DFT results

Formula & Symmetry & Case & Method & Calculated band gap [eV] & observed \\
\hline
trigonal HfTiNbN$_3$ & P$\bar{3}$m1 & P$\bar{3}$m1-ordered, unlike-pair fraction 33% & GGA-PBEsol & 0.00 & - \\
BiSbTe$_3$ & - & two-dimensional structure & GLLB-SC & 1.45 & - \\
trigonal GaAlBN$_3$ & P3m1 & - & B3LYP & 4.76 & - \\
monoclinic ScGaAl$_2$N$_4$ & Pm & (001) plane strained biaxially by +0.8% & DFT-LDA & 3.03 & - \\
orthorhombic WMo$_6$ & Fmmm & - & r2SCAN+rVV10 & 0.00 & - \\
TaSe$_2$ & - & two-dimensional structure, uniaxially strained in-plane by -1%, normal to a shortest lattice vector & GGA-PBE & 0.00 & - \\
hexagonal Ag$_2$CuSn & P$\bar{6}$m2 & - & PBEsol+D3+SOC & 0.00 & - \\
Pb3Hf2SnO9 & P4mm & - & GGA-PBEsol & 2.33 & - \\
monoclinic TiPtPd$_2$Si$_4$ & Pm & -2% strain applied along the [010] axis & GGA-PBEsol & 0.00 & - \\
orthorhombic PbSrCuO$_3$ & Imm2 & - & PBE+rVV10L & 0.00 & - \\
tetragonal Li$_2$CaTa$_2$O$_7$ & I4/mmm & - & r²SCAN & 2.63 & - \\
willemite-II Si$_3$N$_4$ & I$\bar{4}$3d & - & SCAN & 4.63 & Si3N4 (amorphous): band gap 5.0 eV (298 K) \\